Calculated properties

[r2SCAN] Al2KO4Rb (Pbca, No. 61): formation energy = -2.80 eV atom⁻¹
[r2SCAN] CoH6Mg2 (Fm-3m, No. 225): formation energy = -0.24 eV atom⁻¹
[r2SCAN] Ti5Cd4C3 (R-3m): formation energy = -0.63 eV atom⁻¹
[r2SCAN+rVV10] O8TiZr3 (I-42m, No. 121): formation energy = -3.68 eV atom⁻¹